DFT results

1. VCo8 (space group I4/mmm): DFT-r2SCAN net magnetization 1.30 μ_B/atom